At the DFT (r2SCAN) level, a neutral oxygen interstitial in Al₂Mo (space group Cmcm) (36-atom host supercell) shows a density of states within about 0.4 eV of the Fermi level of 0.304 states/eV per atom. According to DFT (PBEsol), an arsenic dopant on a phosphorus site (3-fold site) in Zn₂Cu₂Mg₃P₄ (space group P3̄m1) (1 out of 12) has a density of states within about 0.4 eV of the Fermi level of 0.082 states/eV per atom. At the DFT (r2SCAN) level, Pd substituting for Cu (site 3 of 3) in Cu2C3S3 (space group P-1) (1 in 8) shows a density of states within about 0.4 eV of the Fermi level of 0.256 states/eV per atom. At the HISS level, SnGe₂ (space group I4̄m2) shows a density of states within about 0.4 eV of the Fermi level of 0.011 states/eV per atom. At the SOGGA11 level, GaBaGe (space group P6₃/mmc) shows a density of states within about 0.4 eV of the Fermi level of 0.444 states/eV per atom. At the HISS level, Nb substituting for Hf in Hf4InSn (space group P4/mcc) (1 in 16) shows a density of states within about 0.4 eV of the Fermi level of 0.416 states/eV per atom. According to BEEF-vdW, a cadmium dopant on a zinc site in ZnAg₂Mg₅ (space group Pbam) (1 out of 4) has a density of states within about 0.4 eV of the Fermi level of 0.298 states/eV per atom. At the vdW-DF2 level, GaIr₄La₂As₃ (space group P4̄m2) shows a density of states within about 0.4 eV of the Fermi level of 0.598 states/eV per atom. At the MS2 level, Pd substituting for Nb in D022 NbAl3 (space group I4/mmm) (1 in 9) shows a density of states within about 0.4 eV of the Fermi level of 0.184 states/eV per atom. At the DFT (PBEsol) level, a silver dopant on a palladium site (8-fold site) in Pd₄LaSr₃ (space group P4/mmm) (1 out of 16) shows a density of states within about 0.4 eV of the Fermi level of 0.393 states/eV per atom. According to r2SCAN+SOC, a scandium dopant on a hafnium site in Zn₂NbHf (space group P4/mmm) (1 out of 8) has a density of states within about 0.4 eV of the Fermi level of 0.588 states/eV per atom. At the LDA+SOC level, a neutral missing iridium atom (next to 10 Ir and 2 Nb) in Ir₇Nb (space group Fm3̄m) (32-atom host supercell) shows a density of states within about 0.4 eV of the Fermi level of 0.831 states/eV per atom. According to DFT (LDA), a cadmium dopant on a gallium site in GaMg₂Ca₃ (space group C2/m) (1 out of 6) has a density of states within about 0.4 eV of the Fermi level of 0.714 states/eV per atom. According to DFT (r2SCAN), CuNi₆Ir (space group P4/mmm) has a density of states within about 0.4 eV of the Fermi level of 1.021 states/eV per atom, a spin polarisation near the Fermi level of -51.08 % and a largest spin moment on one atom of 0.877 μB. According to HISS, a titanium dopant on an indium site in B2 InPd (25% Ti-doped) has a density of states within about 0.4 eV of the Fermi level of 0.405 states/eV per atom, a spin polarisation near the Fermi level of 21.03 %, a net spin moment of the cell of 2.213 μB and a largest spin moment on one atom of 1.655 μB. According to r2SCAN-L, a cadmium dopant on an indium site in InPdZr₆ (space group Pm3̄) (1 out of 4) has a density of states within about 0.4 eV of the Fermi level of 1.108 states/eV per atom. At the DFT (PBEsol) level, InTa₇ (space group Cmmm) shows a density of states within about 0.4 eV of the Fermi level of 0.827 states/eV per atom, a shear modulus (Hill average) of 70.64 GPa, a Young's modulus (Hill average) of 188.2 GPa and a Poisson's ratio (Hill average) of 0.332. According to DFT (LDA), the neutral gallium self-interstitial in Ga₃Mg (space group Pm3̄m) (32-atom host supercell) (remark: doubtful) has a density of states within about 0.4 eV of the Fermi level of 0.377 states/eV per atom. According to hybrid DFT (HSE06), an iodine dopant on a tellurium site in Cu₂SiTe₄ (space group I4̄2m) (5% I-doped) has a density of states within about 0.4 eV of the Fermi level of 0.497 states/eV per atom. At the DFT (r2SCAN) level, a carbon dopant on a boron site in AlRh₅Mg₂B₂ (space group P4/mbm) (1 out of 8) shows a density of states within about 0.4 eV of the Fermi level of 0.254 states/eV per atom. At the TM level, an yttrium dopant on a barium site in BiBa₄Se₂ (space group I4₁/amd) (1 out of 16) shows a density of states within about 0.4 eV of the Fermi level of 0.697 states/eV per atom. At the hybrid DFT (HSE06) level, an iridium dopant on a rhodium site (site 1 of 2) in Al₄CoRh₂ (space group P4/mmm) (1 out of 8) shows a density of states within about 0.4 eV of the Fermi level of 0.284 states/eV per atom. According to r2SCAN+rVV10, an iron dopant on an aluminum site (site 5 of 7) in Al₄W (space group P1) (1 out of 24) has a density of states within about 0.4 eV of the Fermi level of 0.314 states/eV per atom, a spin polarisation near the Fermi level of 1.66 %, a net spin moment of the cell of 3.154 μB and a largest spin moment on one atom of 2.840 μB. At the r2SCAN+D3(BJ)-ATM level, Zr5BN4 (space group I4/m) shows a density of states within about 0.4 eV of the Fermi level of 0.267 states/eV per atom. At the DFT (r2SCAN) level, ZrHfAsP (space group P6₃mc) shows a density of states within about 0.4 eV of the Fermi level of 0.266 states/eV per atom. At the DFT (r2SCAN) level, Fe4Pt3Ni7 (space group P4/mmm) shows a density of states within about 0.4 eV of the Fermi level of 0.861 states/eV per atom, a spin polarisation near the Fermi level of -58.66 % and a largest spin moment on one atom of 2.976 μB. At the DFT (r2SCAN) level, a nickel dopant on a manganese site in SnRuMnTi (space group F4̄3m) (1 out of 8) shows a density of states within about 0.4 eV of the Fermi level of 0.537 states/eV per atom, a spin polarisation near the Fermi level of -60.05 %, a net spin moment of the cell of 6.667 μB and a largest spin moment on one atom of 3.662 μB. At the BEEF-vdW level, CuInSb (space group F4̄3m) (remark: doubtful) shows a density of states within about 0.4 eV of the Fermi level of 0.482 states/eV per atom. At the DFT (PBEsol) level, WMoMg₂Se₈ (space group P2) shows a density of states within about 0.4 eV of the Fermi level of 0.393 states/eV per atom and an energy of mixing from MgMoSe4 and MgWSe4 in the P2/c structure of 0.026 meV/atom. According to r2SCAN+SOC, a vanadium dopant on a niobium site in NbTi₃Ge₈ (space group C222) (1 out of 4) has a density of states within about 0.4 eV of the Fermi level of 0.318 states/eV per atom. According to DFT (r2SCAN), a platinum dopant on a palladium site (site 1 of 2) in Pd₃Hf₅ (space group P4/mmm) (1 out of 12) has a density of states within about 0.4 eV of the Fermi level of 0.712 states/eV per atom. According to TASK, WNbTiN₃ (space group P6̄) has a density of states within about 0.4 eV of the Fermi level of 0.059 states/eV per atom.